Compound	Case	Method	Remark	Result
orthorhombic (Pca2_1) HfO2(001) ferroelectric capacitor with Mo(110) electrodes at zero bias	8 cation planes thick, bcc Mo strained to fit the film, abrupt single-domain model, polarization counted from cubic fluorite, with 1/2 N added for each outermost cation at its top interface, polarized away from the top interface	RPBE on r2SCAN+rVV10 geometries	not checked against measurements	normal component of the electric field within the film (negative if directed against the polarisation) 2.3 MV/cm
shorted capacitor of tetragonal (P4mm) PbZr0.5Ti0.5O3 (001) between Ru(0001) electrodes	11 cation planes thick, ending in (Zr,Ti)O2, ordered alloy, hcp Ru strained to fit the film, abrupt single-domain model	r2SCAN+rVV10	not checked against measurements	normal component of the electric field within the film (negative if directed against the polarisation) -1.4 MV/cm
a shorted capacitor of polar (Pca21) HfO2 (001) between W(110) electrodes	8 cation planes thick, bcc W strained to fit the film, abrupt single-domain model, polarization counted from cubic fluorite, with 1/2 O removed for each outermost cation at its top interface, polarized away from the top interface	RPBE on r2SCAN+rVV10 geometries	not checked against measurements	normal component of the electric field within the film (negative if directed against the polarisation) 2.9 MV/cm
short-circuited Ni/PbZr0.5Ti0.5O3/Ni heterostructure (tetragonal P4mm film, all layers (001)-oriented)	16 cation planes thick, ending in (Zr,Ti)O2 below and PbO above, ordered alloy, fcc Ni strained to fit the film, single domain, polarized away from the top interface	LDA on r2SCAN+rVV10 geometries	not checked against measurements; an interface reacted; carriers spilled into the film in r2SCAN+rVV10, so barriers and fields reflect a pinned band edge, not the interface	normal component of the electric field within the film (negative if directed against the polarisation) -3.7 MV/cm
FE Hf0.5Zr0.5O2(001) (Pca2_1) between (001)-oriented nickel plates with no voltage across them	t_FE = 8 cation layers, ordered alloy, Ni (FCC) strained to match the FE, single domain, abrupt metal/FE interfaces, P = 0 for cubic fluorite	LDA on r2SCAN+rVV10 geometries	not checked against measurements	normal component of the electric field within the film (negative if directed against the polarisation) 2.5 MV/cm
short-circuited Ir/BaTiO3/Ir heterostructure (tetragonal P4mm film, all layers (001)-oriented)	t = 17 cation planes, BaO termination, face-centred cubic Ir electrodes at the film's in-plane lattice constant, abrupt monodomain slab	self-consistent HSE06 on r2SCAN+rVV10 geometries	not checked against measurements; carriers spilled into the film in r2SCAN+rVV10, so barriers and fields reflect a pinned band edge, not the interface; a hybrid is unreliable in the metal	normal component of the electric field within the film (negative if directed against the polarisation) 4.0 MV/cm
short-circuited Pt(111)/wurtzite Al0.67Sc0.33N(0001)/Pt(111) capacitor	8 cation monolayers, zigzag cation ordering, fcc Pt electrodes strained to the film's in-plane lattice, abrupt single-domain, electrode metal of the first plane at the top interface swapped for Ru, P pointing from the top interface toward the bottom one	TASK on r2SCAN+rVV10 geometries	not checked against measurements; an electrode reconstructed	normal component of the electric field within the film (negative if directed against the polarisation) 4.2 MV/cm
orthorhombic (Pca2_1) Hf0.5Zr0.5O2(001) ferroelectric capacitor with Mo(110) electrodes at zero bias	8 cation planes thick, ordered alloy, bcc Mo strained to fit the film, abrupt single-domain model, polarization counted from cubic fluorite, with Zr in place of all the outermost cations at its top interface, polarized away from the top interface	RPBE on r2SCAN+rVV10 geometries	not checked against measurements	normal component of the electric field within the film (negative if directed against the polarisation) -1.6 MV/cm
monoclinic P21/c HfO2 (001) film sandwiched between short-circuited Rh(110) electrodes	8-cation-layer film on the polar-phase lattice, 2-fold axis a parallel to the polar phase's long axis, fcc Rh coherently strained to the film, sharp interfaces, monodomain	PBEsol on r2SCAN+rVV10 geometries	not checked against measurements	magnitude of the normal component of the electric field within the film 0.0 MV/cm
FE Hf0.5Zr0.5O2(111) (Pca2_1) between (111)-oriented platinum plates with no voltage across them	6 cation planes thick, ordered alloy, fcc Pt strained to fit the film, abrupt single-domain model, polarization counted from cubic fluorite, with 1/2 O removed and 1/2 N added for each outermost cation at its top interface, polarized away from the top interface	LDA on r2SCAN+rVV10 geometries	not checked against measurements	normal component of the electric field within the film (negative if directed against the polarisation) 1.5 MV/cm
orthorhombic (Pca2_1) ZrO2(001) ferroelectric capacitor with Mo(110) electrodes at zero bias	8 cation planes thick, bcc Mo strained to fit the film, abrupt single-domain model, polarization counted from cubic fluorite, with 1/2 H added for each outermost cation at its top interface, polarized away from the top interface	TASK on r2SCAN+rVV10 geometries	not checked against measurements	normal component of the electric field within the film (negative if directed against the polarisation) -0.9 MV/cm
orthorhombic (Pca2_1) ZrO2(111) ferroelectric capacitor with Ru(0001) electrodes at zero bias	6 cation planes thick, hcp Ru strained to fit the film, abrupt single-domain model, polarization counted from cubic fluorite, with 1/2 O removed and 1/2 N added for each outermost cation at its top interface, polarized toward the top interface	PBEsol on r2SCAN+rVV10 geometries	not checked against measurements	normal component of the electric field within the film (negative if directed against the polarisation) -0.7 MV/cm